Calculated properties

| Compound | Space group | Case | Functional | Remark | Result |
|---|---|---|---|---|---|
| PtS2 | P-3m1 | sheet, 1 layer | MS2 | - | electron affinity 4.49 eV |
| monoclinic GaAlIn2As3Sb | No. 6 | neutral As_In (next to 2 As and 2 Sb), 32-atom supercell, referenced to the pure elements | LDA | - | formation energy 1.24 eV |
| B2 YAg | - | (110)-oriented surface, d_slab = 10.1 Å | r2SCAN | - | density of states within about 0.2 eV of the Fermi level 0.825 states/eV per atom |
| WCrSi4 | C2/m | Co substituting for Cr, 1 in 6 | MACE-MPA-0 (machine-learned potential) | - | substitution energy 1.18 eV |
| NaAgSc2Se4 | P4/mmm | - | PBEsol | - | density of states within about 0.4 eV of the Fermi level 0.238 states/eV per atom |
| α-quartz SiO2 | - | (10-10)-oriented surface, d_slab = 11.4 Å | PBEsol | - | mean distance to the nearest neighbour 1.588 Å; distance between the film's outermost nuclei 10.34 Å; shortest distance between two atoms 1.538 Å |
| trigonal TiHf2C3 | No. 164 | (10-10)-oriented surface, d_slab = 8.3 Å | PBEsol | - | density of states within about 0.2 eV of the Fermi level 0.543 states/eV per atom |
| rhombohedral Sn2CuAuNi4 | No. 166 | Al_Ni (next to 3 Au, 1 Cu, 6 Ni and 4 Sn), on 1 of 16 sublattice sites | r2SCAN | doubtful: it includes the strain energy of another functional's geometry | substitution energy 0.23 eV |